DFT results

Formula & Space group & System & Theory & Remark & net magnetization [μ_B/atom] & experiment \\
\hline
WCoGe & P-62m & spins alternating (0001) planes & PBE & - & 0.0 & - \\
monoclinic VNiSbO6 & Cc & lattice fixed to that of NiVBiO6 & HSE06 & - & 0.2 & - \\
LiFeP$_2$O$_7$ & P2$_1$, No. 4 & -3% strain along [001], no Poisson relaxation & PBE & not the ground state & 0.5 & - \\
zincblende MnTe & - & under 3 GPa & r2SCAN & - & 2.5 & - \\
Ni & Fm$\bar{3}$m, No. 225 & - & LDA & - & 0.6 & saturation moment per atom = 0.616 μB (near 0 K) \\
Ba2SiVS6 & P-3m1 & - & PBE & - & 0.1 & - \\
HfZr$_2$VN$_4$ (hafnium zirconium vanadium nitride) & P4mm, No. 99 & - & PBEsol & - & 0.2 & - \\
Nb-Mn-Al compound NbMn$_2$Al & Fm$\bar{3}$m, No. 225 & - & LAK & - & 1.4 & - \\
MgMnBO$_4$ & Ccc2, No. 37 & - & r2SCAN & - & 0.0 & - \\
L21 Ni$_2$MnSn & - & (111)-plane biaxial strain: -0.8% & BLYP & - & 1.0 & unstrained Ni2MnSn (L21, Fm-3m): saturation moment per atom = 1.01 μB \\
Fe8Co5Ni3 & P2/m & -1.6% biaxial strain in the (001) plane & PBE & - & 2.0 & - \\
Ca$_4$NiMoO$_8$ (calcium nickel molybdenum oxide) & Cmmm, No. 65 & - & r2SCAN & - & 0.0 & - \\